CrAlO2Cl2 [Pmm2], Co substituting for Cr, 1 in 4
functional: vdW-DF-C09
net spin magnetisation per cell: 11 Bohr magnetons
maximum atom-resolved spin moment: 2.680 Bohr magnetons

Ge2TiSnO6 [R3m], Nb substituting for Ti, 1 in 4
functional: PBE
remark: doubtful
net spin magnetisation per cell: 0.406 Bohr magnetons
maximum atom-resolved spin moment: 0.075 Bohr magnetons

Hf2GeSiO8 [I-4, no. 82], tantalum-on-hafnium substitution (Ta_{Hf}) (site 1 of 2), 1 in 4
functional: LAK
net spin magnetisation per cell: 1 Bohr magnetons
maximum atom-resolved spin moment: 0.753 Bohr magnetons

Al6Te2SSe3, antimony-on-selenium substitution (Sb_{Se}) (site 2 of 2) in a sheet, 1 in 9
functional: PBE
net spin magnetisation per cell: 1 Bohr magnetons
maximum atom-resolved spin moment: 0.208 Bohr magnetons

MgZnO2 [Cm], neutral Mg vacancy (site 2 of 3), 36-atom cell
functional: PBE
net spin magnetisation per cell: 2 Bohr magnetons
maximum atom-resolved spin moment: 0.300 Bohr magnetons

alpha-calcium dihydride, neutral hydrogen self-interstitial (H_{i}), 24-atom cell
functional: r2SCAN
net spin magnetisation per cell: 1 Bohr magnetons
maximum atom-resolved spin moment: 0.089 Bohr magnetons

rosiaite-type calcium metaantimonate, nitrogen-on-oxygen substitution (N_{O}), 16.7% N
functional: PBE
net spin magnetisation per cell: 1 Bohr magnetons
maximum atom-resolved spin moment: 0.675 Bohr magnetons

ScIn2AlN4 [Cmmm], neutral N interstitial, 32-atom cell
functional: r2SCAN
remark: doubtful: the moment doesn't fit the electron count, so bands are partly filled on this k-mesh
net spin magnetisation per cell: 0.502 Bohr magnetons
maximum atom-resolved spin moment: 0.133 Bohr magnetons

M'-type yttrium orthotantalate, neutral yttrium monovacancy (V_{Y}), 24-atom cell
functional: PBE
remark: doubtful
net spin magnetisation per cell: 3 Bohr magnetons

Pb2BrI3 [P3m1], neutral Br vacancy, 24-atom cell
functional: PBE+D3
net spin magnetisation per cell: 1 Bohr magnetons
maximum atom-resolved spin moment: 0.305 Bohr magnetons

stannite copper cadmium tin selenide [I-42m, no. 121], neutral tin monovacancy (V_{Sn}), 32-atom cell
functional: PBE
remark: doubtful
net spin magnetisation per cell: 0.000 Bohr magnetons

CaPbF4 [R-3m], Sb substituting for Pb, under -1% of biaxial strain in the (0001) plane ({111} on the underlying cubic axes), 1 in 4
functional: PBEsol
net spin magnetisation per cell: 0.998 Bohr magnetons
maximum atom-resolved spin moment: 0.349 Bohr magnetons

manganese monosulfide [R-3m, no. 166], phosphorus-on-sulfur substitution (P_{S}), 1 in 14
functional: PBEsol+U
remark: doubtful
net spin magnetisation per cell: 0.002 Bohr magnetons
maximum atom-resolved spin moment: 4.406 Bohr magnetons

Hf3ZrO8 [Pmm2, no. 25], yttrium-on-hafnium substitution (Y_{Hf}) (site 1 of 2), 1 in 6
functional: SCAN
remark: doubtful
net spin magnetisation per cell: 0.985 Bohr magnetons

W2Mo2S5Se3, iodine-on-selenium substitution (I_{Se}) (site 2 of 3) in a sheet, 11.1% I
functional: PBEsol
net spin magnetisation per cell: 1 Bohr magnetons
maximum atom-resolved spin moment: 0.465 Bohr magnetons

BC2N [Pmm2, no. 25], neutral antisite nitrogen on the boron sublattice (N_{B}), 32-atom cell
functional: revTPSS
net spin magnetisation per cell: 1.993 Bohr magnetons
maximum atom-resolved spin moment: 0.704 Bohr magnetons

SiGe [P3m1, no. 156], neutral germanium monovacancy (V_{Ge}), 36-atom cell
functional: PBE
remark: doubtful
net spin magnetisation per cell: 0.500 Bohr magnetons
maximum atom-resolved spin moment: 0.100 Bohr magnetons

In2CS [R3m], Zn substituting for In (4-fold site), 1 in 14
functional: PBEsol
remark: doubtful: a missing or small moment may come from starting with too little spin, or none
net spin magnetisation per cell: 0.000 Bohr magnetons
maximum atom-resolved spin moment: 0.000 Bohr magnetons

lead dibromide [P3m1, no. 156], neutral bromine monovacancy (V_{Br}) (site 2 of 6), 36-atom cell
functional: r2SCAN+rVV10
net spin magnetisation per cell: 1 Bohr magnetons
maximum atom-resolved spin moment: 0.105 Bohr magnetons

NbVO5 [Cc, no. 9], nitrogen-on-oxygen substitution (N_{O}) (site 3 of 5), 10% N
functional: r2SCAN
net spin magnetisation per cell: 1 Bohr magnetons
maximum atom-resolved spin moment: 0.580 Bohr magnetons

HfZrS4 [P-3m1, no. 164], phosphorus-on-sulfur substitution (P_{S}) (next to 3 Hf), under +1.5% of biaxial strain in the (0001) plane, 1 in 16
functional: PBE
remark: doubtful
net spin magnetisation per cell: 0.307 Bohr magnetons
maximum atom-resolved spin moment: 0.151 Bohr magnetons

NaBiTeSe [P3m1], Co substituting for Na (5-fold site), 1 in 8
functional: PBEsol
net spin magnetisation per cell: 2 Bohr magnetons
maximum atom-resolved spin moment: 2.084 Bohr magnetons

CuAlCr4S8 [I-4m2], Mn substituting for Cr, 1 in 8
functional: PBE
net spin magnetisation per cell: 23 Bohr magnetons
maximum atom-resolved spin moment: 2.646 Bohr magnetons

Mg6S4SeTe [P3m1, no. 156], phosphorus-on-sulfur substitution (P_{S}) (site 2 of 4), 1 in 16
functional: HSE06
remark: doubtful: a missing or small moment may come from starting with too little spin, or none
net spin magnetisation per cell: 0.000 Bohr magnetons
maximum atom-resolved spin moment: 0.005 Bohr magnetons